DFT results

| compound | case | method | result |
|---|---|---|---|
| aqueous-phase TS2 for Si-N bond dissociation of the silicon nitride cluster SiF₃-N(SiH₃)₂ by F⁻ | 4 further explicit waters, etchant at 1 mol/L, associative path; at this point: Si-O forms | B3LYP-D4/C-PCM | Si-N distance (bond to the leaving group) 1.761 Å; magnitude of the imaginary frequency 84 cm-1; Si-O distance (forming bond) 2.792 Å; angle between the forming bond and the bond to the leaving group 79 degrees |
| the gas-phase silylation SiH(N(CH3)2)3 + Si2H6 → CH3N(CH3)SiH(SiH3)N(CH3)CH3 + SiH3N(CH3)2 | - | ωB97X-D3(BJ) | Si-N distance (reacting bond in the first reactant) 1.72 Å; Si-N Mayer bond order (reacting bond in the first reactant) 1.14; Hirshfeld charge on the Si in the first reactant 0.41 e; Si-Si distance (reacting bond in the second reactant) 2.33 Å; Si-Si Mayer bond order (reacting bond in the second reactant) 0.95; Hirshfeld charge on the Si at the reaction site in the second reactant 0.2 e |